crystal & space group & system & theory & result \\
\hline
HfZrN & Pmn2₁, #31 & - & r2SCAN & D(E) averaged from about 0.2 eV below to about 0.2 eV above EF 0.416 states/eV per atom \\
cotunnite (PbCl₂) & - & neutral lead monovacancy, 24-atom supercell & PBEsol & average outward breathing displacement of the defect's nearest neighbours -0.112 Å; maximum host-atom displacement 1.321 Å \\